TiSi$_{2}$ (#63), freestanding 0.71-nm-thick (001)-oriented thin film, 4 atomic layers by DFT (r2SCAN) -> relaxed interlayer distance between layers 1 and 2 from the top 1.752 Å, relaxed interlayer distance between layers 2 and 3 from the top 1.841 Å, relaxed interlayer distance between layers 3 and 4 from the top 1.752 Å
IrSi (Pnma), free-standing 1.25 nm thick (101) film, 18 atomic layers, both faces Ir-terminated and cut 0.21 Å above the next Si layer by DFT (r2SCAN) (remark: magnetic here, unlike the bulk, perhaps spuriously) -> relaxed interlayer distance between layers 1 and 2 from the top 0.051 Å, relaxed interlayer distance between layers 2 and 3 from the top 0.489 Å, relaxed interlayer distance between layers 3 and 4 from the top 1.049 Å
TaAs (#109), freestanding 0.59-nm-thick (001)-oriented thin film, 4 atomic layers, unlike faces with the top one Ta-terminated, with 8.4 N atoms/nm² adsorbed in an ordered layer on the top face by DFT (r2SCAN) -> relaxed interlayer distance between layers 1 and 2 from the top 1.243 Å, relaxed interlayer distance between layers 2 and 3 from the top 1.918 Å, relaxed interlayer distance between layers 3 and 4 from the top 1.018 Å
Os$_{2}$Al$_{3}$ (#139), freestanding 0.44-nm-thick (110)-oriented thin film, 2 atomic layers by DFT (r2SCAN) -> relaxed interlayer distance between layers 1 and 2 from the top 2.321 Å